DFT results

Sn at the Σ5 (310)[001] symmetric tilt grain boundary in fcc Rh, substituted for Rh, areal solute concentration 1.09 atoms/nm² / r²SCAN / closest Sn-Rh approach: 2.72 Å / tin solute charge by Bader partitioning: 0.84 e / normal expansion relative to the clean grain boundary: 0.05 Å